Simulation summary

With rev-vdW-DF2, we obtain for single Cl atom on CoAl(110) (Al/Co termination) with 3.3 preadsorbed CH3CH(CH2)CH3 per nm² (surface cell area 0.91 nm²) a shortest bond from adsorbate Cl to surface Co of 2.36 Å and a shortest bond from adsorbate Cl to surface Al of 2.40 Å.